Compound & Space group & Case & Method & Result \\
\hline
MgCd₃S₂Se₂ & R3m & under an applied pressure of 3 GPa & DFT-r2SCAN & lattice parameter a 4.136 Å; c lattice constant 40.74 Å; crystallographic density Dx 4.818 g/cc; mean nearest-neighbour (NN) spacing 2.521 Å; minimum distance from S to its nearest neighbors 2.473 Å; distance from sulfur to the furthest atom in its first coordination sphere 2.521 Å \\
RaMgAsH & P3m1 & - & DFT-HSE06 & electron effective mass 0.30 m_e \\